Q: What does r²SCAN give for B1 Mn1 Tc2 (Cmcm)?
A: The cell volume per atom is 11.8 Å3/atom.

Q: What does r2SCAN+U give for wurtzite MnO?
A: The shear modulus is 26 GPa and the E-modulus is 72 GPa.
Experiment gives MnO (Fm-3m) a shear modulus of 67 GPa (polycrystal, 298 K). Experiment gives MnO (cubic, Fm-3m) a Young's modulus of 173 GPa (polycrystal, 293 K, isotropic average from single-crystal data).

Task: estimate the r²SCAN result for O11 Ta12 (I4/mmm).
Answer: enthalpy of formation -2.01 eV per atom

Q: What does r2SCAN+U+rVV10 give for F9 Mo1 Se1 (P6$_3$)?
A: The enthalpy of formation is -2.24 eV per atom.

Task: estimate the r²SCAN result for Cu5 Si3 (P2$_1$/m).
Answer: calculated density 6.42 g cm⁻³, energy above the convex hull of competing phases 60 meV per atom, cohesive energy 4.19 eV per atom and DOS at E$_F$ 0.24 per eV per atom

Task: estimate the r2SCAN+rVV10 result for Hg4CdTe5 (P3m1).
Answer: calculated density 7.42 g cm⁻³, energy above the convex hull of competing phases 8 meV per atom, cohesive energy 1.91 eV per atom and DOS at E$_F$ 0.00 per eV per atom

Q: What does r2SCAN+rVV10 give for Ag3 La1 O5 Sn1 (I4/mmm)?
A: The net magnetic moment μ is 0.00 μB/atom.

Q: What does r²SCAN give for Ge3 Sr1 W5 (Pmm2)?
A: The net magnetic moment μ is 0.00 μB/atom.

Q: What does r²SCAN give for Ba2TaO5 (P21)?
A: The enthalpy of formation is -3.03 eV per atom.

Q: What does r²SCAN give for Mg2 Mo1 O5 (C2/m)?
A: The enthalpy of formation is -2.55 eV per atom.

Q: What does r²SCAN give for the (221) face of Cu3Au-type ZrPt$_3$?
A: The electron work function is 4.54 eV.

Task: estimate the r2SCAN+rVV10 result for F8 Hf1 Si1 (R$\bar{3}$m).
Answer: calculated band gap 6.35 eV

Q: What does HSE give for Mo1 O5 Y2 (P4/m)?
A: The calculated band gap is 1.56 eV.

Task: estimate the r2SCAN+rVV10 result for Se7 Sn3 (P$\bar{1}$).
Answer: calculated density 5.77 g cm⁻³, energy above the convex hull of competing phases 20 meV per atom and cohesive energy 3.31 eV per atom

Q: What does r2SCAN+rVV10 give for Cr2NbN2 (P-3)?
A: The enthalpy of formation is -0.63 eV per atom.

Task: estimate the r2SCAN+U+rVV10 result for Cr7SbO12 (R-3).
Answer: calculated band gap 2.52 eV

Q: What does PBEsol+DMFT at 600 K with a fixed double counting give for Co4Ni8Zn3Ga (Pm-3m) (double counting: fixed, kelvin: 600)?
A: The minimum of the magnetic-ion character at the VBM and at the CBM (DMFT, 0 if gapless or if the gap is set by a wide band) is 0.00 % and the average long-lived magnetic moment of the Co atoms from DMFT is 1.70 Bohr magnetons.

Q: What does r2SCAN+rVV10 give for ZrAu2AsP (P4/nmm)?
A: The cell volume per atom is 18.6 Å3/atom.

Task: estimate the r2SCAN+rVV10 result for Cu1 In3 Te5 (P6$_3$/mmc).
Answer: enthalpy of formation -0.23 eV per atom

Task: estimate the r²SCAN result for Fe5 Ga1 Mn2 N8 (Cmm2).
Answer: calculated band gap 0.00 eV

Task: estimate the the learned potential PET-MAD, at its own relaxed structure and not DFT's result for Hf3 N7 Y3 (Cmcm).
Answer: mean atomic volume of the MLFF-optimized structure 13.19 Å3/atom, MLIP formation energy (MLIP-relaxed structures) -1.943 eV per atom and MLIP energy above competing phases (MLIP-relaxed structures) -10 meV per atom

Task: estimate the r2SCAN+rVV10 result for Mo2Sb3P2 (Amm2).
Answer: cell volume per atom 21.2 Å3/atom

Q: What does r2SCAN+U give for CaVO2 (R-3m)?
A: The spin-spiral stabilization energy relative to the most stable collinear configuration is 5.9 meV per magnetic atom, the spin-spiral twist rate q is 368 ° per nm, the pitch length of the magnetic spiral is 10 Å and the deviation from collinearity of the nearest mutually rotated spins in the spin spiral is 61 degrees.

Q: What does r²SCAN give for B4 Ga2 La1 Nb3 (C2/c)?
A: The net magnetic moment μ is 0.00 μB/atom.